Simulation summary

DFT (r2SCAN) run on monoclinic Ba2ZnGe2 [C2/m] finished: unscreened Drude plasma frequency ħω_p = 1.56 eV, unscreened plasma energy (minimum over polarisation directions) = 1.02 eV, energy of the lowest plasmon mode = 10.36 eV, fraction of incident sunlight absorbed by an opaque specimen = 57 %, VLT (10 nm film) = 31 %, spectral extent of optical hyperbolicity = 0.00 eV